With r2SCAN+rVV10, we obtain for a shorted capacitor of polar (Pca21) HfO2 (001) between Mo(110) electrodes (8 cation planes thick, bcc Mo strained to fit the film, abrupt single-domain model, polarization counted from cubic fluorite, with 1/2 O removed for each outermost cation at its top interface, polarized toward the top interface, at the interface that the polarization points toward) (remark: not checked against measurements; the film reconstructed here) a distance from the film's outermost cations to the electrode's first plane of 2.43 Å, a buckling of the electrode's first plane of 0.32 Å, a Bader charge of the nearer half of the electrode of -2.05 e/nm², a mean Bader charge of the film's outermost O of -1.27 e and a greatest height of the film's O beyond its outermost cations of 0.69 Å.